{"formula": "amorphous HfO₂ with 6.7 OH per 100 Å² of surface", "case": "reaction MoCl5 → MoCl4* + Cl* at a full inhibitor layer of acetylacetone (enol) (bound by Hacac + OH* → C5H7O2* + H2O; 3.3 per nm²), less one molecule per cell,, supercell area 1.19 nm², p_gas = 10 Pa", "xc": "transition-state theory on optB88-vdW//r2SCAN+rVV10", "remark": "not checked against measurements; from a constrained structure, not a true saddle; one patch of a glass that a learned potential made; the top may be a constrained point on the way into the layer; with estimated vibrations", "log10 of the rate constant from the adsorbed state in s⁻¹ at 400 °C": 7.6}